compound  system  functional  remark  BE(Ir 4f7/2) relative to the Fermi edge with single-line experimental calibration [eV]  XPS chemical shift of Ir 4f7/2 from the substrate component [eV]
bare Ir(111) surface  surface Ir atom (bonded to 9 Ir, and to 2 C of the adsorbate; 0.2 Å above the adsorbate-free surface's top heavy atom) beside intact adsorbed CoCp2, 0.98 nm⁻² coverage  PBEsol ΔSCF on r²SCAN+rVV10 geometries  its lab check passed, but had no case like this; partly dissociated, with a bond stretched by over 18%; may be in another magnetic state  60.66  -0.14